First-principles data

A surface Al atom (bonded to 5 O; 1.4 Å below the adsorbate-free surface's top heavy atom) beside intact adsorbed MoOCl4 on hydroxylated α-Al2O3(0001) (15.3 bridging OH/nm²) (at a coverage of 0.73/nm²) was studied in r²SCAN+rVV10 (remark: a bond of the surface opens), where its shortest bond length Al-O equals 1.78 Å and its longest bond length Al-O equals 1.91 Å. Within r²SCAN+rVV10, the band of the wag of OH2 bonded to Zn (mixed with the rock of OH2 bonded to Zn; 4 modes per cell) on OH-covered wurtzite ZnO(10-10) with 3.0 terminal OH nm⁻², 3.0 bridging OH nm⁻² and 3.0 H2O nm⁻² (in-plane cell area of 1.3 nm²) (remark: such values missed their lab check in r2SCAN+rVV10) is found to have a harmonic wavenumber of the band's lowest mode of 1055 cm-1 and a harmonic wavenumber of the band's highest mode of 1065 cm-1. gaseous Ga(OiPr)2 (name: diisopropoxogallium) was studied in ωB97X-D3(BJ), where its Ga-O distance (center to ligand) equals 1.801 Å and its O-Ga-O angle equals 110 degrees. gaseous ZrCl3(NH2) (name: amidotrichlorozirconium) was studied in ωB97X-D3(BJ), where its zero-point energy equals 0.766 eV, its lowest harmonic wavenumber equals 43 cm-1 and its highest harmonic wavenumber equals 3654 cm-1. Within binary-encounter-Bethe (BEB) theory on Hartree-Fock orbitals with an ωB97M-V threshold, gaseous FeCl2 (name: iron dichloride) (remark: not checked against measurements; Hartree-Fock's electronic state may differ from DFT's) is found to have a total electron-impact ionization cross section at 100 eV of 9.12 Å², a total electron-impact ionization cross section at 200 eV of 7.32 Å², a total electron-impact ionization cross section at 500 eV of 4.41 Å² and a total electron-impact ionization cross section at 1000 eV of 2.72 Å². the gas-phase reaction [InEtCl2]2 → 2 InEtCl2 was studied in a collision-limit estimate on PBE0-D3(BJ) (remark: not checked against measurements), where its log10 of an upper bound on the high-pressure rate constant in s⁻¹ (200 °C) equals 5.1, its log10 of an upper bound on the high-pressure rate constant in s⁻¹ (300 °C) equals 7.7 and its log10 of an upper bound on the high-pressure rate constant in s⁻¹ (400 °C) equals 9.5. Within RPBE//rev-vdW-DF2, the dissociation of adsorbed SiH2Cl into adsorbed SiH2 and Cl on Ni(111) (remark: not checked against measurements) is found to have a reaction energy (each species adsorbed separately) of -0.02 eV. Within rev-vdW-DF2, adsorbed cyclo-SiSiSi on the (10-15) surface of ruthenium (remark: this method missed its lab check; an adsorbate's atoms are at most weakly bonded to each other) is found to have a formation energy (against SiH4(g) and H2(g)) of -5.57 eV.